Calculated properties

r2SCAN+SOC run on tetragonal ZrTiZnGa (No. 119) finished: near-Fermi-level density of states (DOS, window half-width ≈ 0.4 eV) = 0.720 states/eV per atom
DFT-r2SCAN run on monoclinic TiTa2Ge3Si3 (No. 5), Hf on the Ta site, dopant: Hf, 25% finished: near-Fermi-level density of states (DOS, window half-width ≈ 0.4 eV) = 0.269 states/eV per atom
DFT-r2SCAN run on orthorhombic Fe2Pt5Ge (No. 55), Si on the Ge site, substituted fraction x = 1/4 finished: near-Fermi-level density of states (DOS, window half-width ≈ 0.4 eV) = 0.720 states/eV per atom, total spin moment ms of the cell = 0.000 μB, largest local spin magnetic moment μ_spin = 3.350 μB
r2SCAN+SOC run on tetragonal Mg2TiIr5B2 (No. 127) (remark: doubtful) finished: near-Fermi-level density of states (DOS, window half-width ≈ 0.4 eV) = 0.217 states/eV per atom
DFT (LDA) run on tetragonal FeIrO4 (No. 109) finished: near-Fermi-level density of states (DOS, window half-width ≈ 0.4 eV) = 0.588 states/eV per atom, largest local spin magnetic moment μ_spin = 0.890 μB
DFT-PBEsol run on NbW2MoCo8 (P-4m2), neutral Co vacancy (site 1 of 2), 24-atom cell finished: near-Fermi-level density of states (DOS, window half-width ≈ 0.4 eV) = 1.462 states/eV per atom, spin polarization near the Fermi level = 0.13 %, total spin moment ms of the cell = 0.252 μB, largest local spin magnetic moment μ_spin = 0.494 μB
DFT-HSE06 run on tetragonal ordered TiTa0.5Nb0.5Al6 (No. 123), Hg on the Al site (next to 8 Al and 4 Nb), dopant: Hg, 4.17% finished: near-Fermi-level density of states (DOS, window half-width ≈ 0.4 eV) = 0.263 states/eV per atom
DFT-HSE06 run on rock-salt InAs (Fm-3m), Mo substituting for In, 1 in 16 (remark: doubtful) finished: near-Fermi-level density of states (DOS, window half-width ≈ 0.4 eV) = 0.346 states/eV per atom